First-principles data

bare anatase TiO2(101), surface Ti atom (bonded to 5 O, and to O of the adsorbate; 0.7 Å below the adsorbate-free surface's top heavy atom) beside intact adsorbed EtCOOH, coverage 0.86 per nm² by r²SCAN on r²SCAN+rVV10 geometries -> Bader atomic charge q(Ti) in the electronic ground state 2.32 e, net Bader charge of the core-ionized titanium atom, core-hole charge included 2.12 e